DFT results

Formula & Symmetry & Case & Method & Remark & Result \\
\hline
dhcp Al & P63/mmc & +2.25% biaxial strain in the (0001) plane, other dimensions held & r²SCAN & - & average nearest-neighbor distance 2.851 Å; distance from aluminum to the closest atom in its first coordination shell 2.851 Å; maximum first-shell bond length around aluminum 2.881 Å \\
orthorhombic Ag$_2$CoGeSe$_4$ & #31 & ↑↓↑↓ spin order & GGA-PBEsol & - & average nearest-neighbor distance 2.393 Å \\
tetragonal LuFeNO & #123 & ↑↓↑↓ spin order & GGA-PBEsol & - & average nearest-neighbor distance 2.144 Å \\
monoclinic W$_5$Te$_8$ & #12 & +1.5% [001] uniaxial strain, lateral dimensions fixed & r²SCAN & - & average nearest-neighbor distance 2.691 Å; distance from tungsten to the closest atom in its first coordination shell 2.651 Å; maximum first-shell bond length around tungsten 3.032 Å \\
orthorhombic RuPd$_3$Ir$_2$Si$_3$ & #38 & lattice fixed to that of RuPd$_3$Ni$_2$Si$_3$ & r²SCAN & - & average nearest-neighbor distance 2.355 Å; mean Ir-site bond distance (CN = 12) 2.646 Å \\
CsUZrTe5 & Pmma & +0.75% shear strain between [001] and [010] & GGA-PBEsol & - & average nearest-neighbor distance 3.077 Å; distance from zirconium to the closest atom in its first coordination shell 2.890 Å; maximum first-shell bond length around zirconium 3.099 Å \\
tetragonal CaTiO3 & I4/mcm & -4.5% biaxial strain in the (001) plane, other dimensions held & r²SCAN & - & average nearest-neighbor distance 1.989 Å; distance from titanium to the closest atom in its first coordination shell 1.882 Å; maximum first-shell bond length around titanium 1.949 Å \\
Nb4O5 & P42/nmc & +2.4% biaxial strain in the (100) plane, other dimensions held & r²SCAN & - & average nearest-neighbor distance 2.125 Å; distance from oxygen to the closest atom in its first coordination shell 2.109 Å; maximum first-shell bond length around oxygen 2.244 Å \\
Fe5Al6 & Immm & +1% biaxial strain in the (010) plane, other dimensions held & GGA-PBEsol & - & average nearest-neighbor distance 2.450 Å; distance from aluminum to the closest atom in its first coordination shell 2.440 Å; maximum first-shell bond length around aluminum 3.159 Å \\
trigonal Sn$_4$CGe$_3$ & #156 & +5.4% shear, axes [0001] and [1-100] & r²SCAN & - & average nearest-neighbor distance 2.447 Å; distance from germanium to the closest atom in its first coordination shell 2.493 Å; maximum first-shell bond length around germanium 2.670 Å \\
tetragonal Hf$_4$CN & #119 & lattice fixed to that of Ti$_4$CN & r²SCAN & - & average nearest-neighbor distance 2.094 Å; mean Hf-site bond distance (CN = 3) 2.114 Å \\
monoclinic HfPtS$_2$Se$_2$ & #8 & lattice fixed to that of HfSnS$_2$Se$_2$ & rVV10 & - & average nearest-neighbor distance 2.548 Å; mean Pt-site bond distance (CN = 6) 2.554 Å \\
monoclinic Al$_2$SSe$_2$ & #9 & +1% [001] uniaxial strain, lateral dimensions fixed & HSE & - & average nearest-neighbor distance 2.281 Å; distance from aluminum to the closest atom in its first coordination shell 2.182 Å; maximum first-shell bond length around aluminum 2.444 Å \\
cubic NbAlF$_3$ & #221 & lattice fixed to that of NbInF$_3$ & r²SCAN & - & average nearest-neighbor distance 2.324 Å; mean Al-site bond distance (CN = 12) 3.036 Å \\
H4FeO2Br2 & C2/m & spins up-up-down-down & GGA-PBEsol & - & average nearest-neighbor distance 1.391 Å \\
hexagonal ZrN & #189 & lattice fixed to that of ZrO & r²SCAN & - & average nearest-neighbor distance 2.210 Å; mean N-site bond distance (CN = 5) 2.242 Å \\
orthorhombic BaCu$_4$Se$_3$ & #63 & (100) biaxial strain, ε$_∥$ = +3%, ε$_⊥$ = 0 & r²SCAN & - & average nearest-neighbor distance 2.548 Å; distance from copper to the closest atom in its first coordination shell 2.404 Å; maximum first-shell bond length around copper 2.965 Å \\
orthorhombic Mg$_2$TiSiN$_4$ & #31 & (001) biaxial strain, ε$_∥$ = +1.5%, ε$_⊥$ = 0 & HSE & - & average nearest-neighbor distance 1.854 Å; distance from magnesium to the closest atom in its first coordination shell 2.058 Å; maximum first-shell bond length around magnesium 2.148 Å \\
Ir3Co4 & R3m & +2% uniaxial strain along [1-100], other dimensions held & GGA-PBEsol & - & average nearest-neighbor distance 2.515 Å; distance from cobalt to the closest atom in its first coordination shell 2.441 Å; maximum first-shell bond length around cobalt 2.661 Å \\
monoclinic CrPtPdNi & #10 & (010) biaxial strain, ε$_∥$ = +1.6%, ε$_⊥$ = 0 & GGA-PBEsol & - & average nearest-neighbor distance 2.661 Å; distance from platinum to the closest atom in its first coordination shell 2.661 Å; maximum first-shell bond length around platinum 2.716 Å \\
orthorhombic Fr$_9$Bi$_2$Sb & #71 & (010) biaxial strain, ε$_∥$ = -2.25%, ε$_⊥$ = 0 & HSE & - & average nearest-neighbor distance 4.049 Å; distance from francium to the closest atom in its first coordination shell 4.021 Å; maximum first-shell bond length around francium 4.923 Å \\
trigonal LaLuO$_3$ & #156 & (11-20) biaxial strain, ε$_∥$ = +1.6%, ε$_⊥$ = 0 & r²SCAN & - & average nearest-neighbor distance 2.300 Å; distance from lutetium to the closest atom in its first coordination shell 2.170 Å; maximum first-shell bond length around lutetium 2.223 Å \\
rhombohedral Al$_7$Sb$_5$As$_2$ & #160 & (0001) biaxial strain, ε$_∥$ = +2%, ε$_⊥$ = 0 & r²SCAN & - & average nearest-neighbor distance 2.617 Å; distance from antimony to the closest atom in its first coordination shell 2.678 Å; maximum first-shell bond length around antimony 2.691 Å \\
trigonal Pb$_3$Ag$_2$Zn$_2$P$_4$ & #164 & lattice fixed to that of Ca$_3$Ag$_2$Zn$_2$P$_4$ & r²SCAN & - & average nearest-neighbor distance 2.590 Å; mean Pb-site bond distance (CN = 12) 3.163 Å \\
rhombohedral RuZrNbN$_2$ & #160 & -3% [0001] uniaxial strain, lateral dimensions fixed & r²SCAN & - & average nearest-neighbor distance 2.126 Å; distance from ruthenium to the closest atom in its first coordination shell 2.013 Å; maximum first-shell bond length around ruthenium 2.013 Å \\
orthorhombic WNbPt$_2$ & #65 & lattice fixed to that of WMoPt$_2$ & r²SCAN & - & average nearest-neighbor distance 2.715 Å; mean Nb-site bond distance (CN = 12) 2.788 Å \\
PtNi3Si4 & Cmc21 & +0.75% shear strain between [100] and [010] & r²SCAN & - & average nearest-neighbor distance 2.301 Å; distance from platinum to the closest atom in its first coordination shell 2.372 Å; maximum first-shell bond length around platinum 2.795 Å \\
rhombohedral NaSn$_2$As$_2$ & #166 & +1.5% [1-100] uniaxial strain, lateral dimensions fixed & GGA-PBEsol & - & average nearest-neighbor distance 2.773 Å; distance from tin to the closest atom in its first coordination shell 2.694 Å; maximum first-shell bond length around tin 2.700 Å \\
rhombohedral BaBiO$_3$ & #148 & +1.2% shear, axes [0001] and [11-20] & HSE & doubtful: the cells may differ in a second way, such as a distortion that only some of them made, so their differences needn't come from the stated change & average nearest-neighbor distance 2.246 Å; distance from barium to the closest atom in its first coordination shell 2.685 Å; maximum first-shell bond length around barium 2.793 Å \\
rhombohedral Ca$_2$LaAg$_2$Ga$_7$ & #166 & lattice fixed to that of Ca$_2$LaAg$_2$Al$_7$ & r²SCAN & - & average nearest-neighbor distance 2.852 Å; mean radius of the first coordination shell around the gallium site 2.799 Å \\
orthorhombic ZnAl$_5$ & #65 & lattice fixed to that of ZnGa$_5$ & r²SCAN & - & average nearest-neighbor distance 2.807 Å; mean Al-site bond distance (CN = 12) 2.904 Å \\
tetragonal RbKSc$_2$P$_2$O & #107 & lattice fixed to that of RbKSc$_2$As$_2$O & r²SCAN & - & average nearest-neighbor distance 2.610 Å; mean P-site bond distance (CN = 4) 2.781 Å \\